Computed values

Pentakis(dimethylamido)tantalum adsorbed on a full inhibitor layer of acetic acid (bound by AcOH + OH* → C2H3O2* + H2O; 0.7 per nm²) on methylated amorphous SiO2 as a model for SiOCH, with 2.8 Si–CH3 nm⁻² and 1.4 OH nm⁻² (supercell area 1.45 nm², p_gas = 10 Pa) was studied in transition-state theory on optB88-vdW//r²SCAN+rVV10 (remark: not checked against measurements; one patch of a glass that a learned potential made; the slab may have a lower form; with estimated vibrations), where its log10 of the fractional coverage of physisorbed or chemisorbed intact molecules in equilibrium with the gas at 250 °C, not counting reactions equals -7.7.
MoO2Cl2 adsorbed on a full inhibitor layer of hexafluoroacetylacetone (enol) (bound by Hhfac + NH2* → C5HO2F6* + NH3; 1.7 per nm²), less one molecule per cell, on non-crystalline Si3N4 with 4.3 surface NH2 and 4.3 surface NH per square nanometer (supercell area 1.16 nm², p_gas = 10 Pa) was studied in transition-state theory on rev-vdW-DF2//r²SCAN+rVV10 (remark: not checked against measurements; one patch of a glass that a learned potential made; the slab has a lower form; with estimated vibrations), where its log10 of the fractional coverage of physisorbed or chemisorbed intact molecules in equilibrium with the gas at 400 °C, not counting reactions equals -6.9.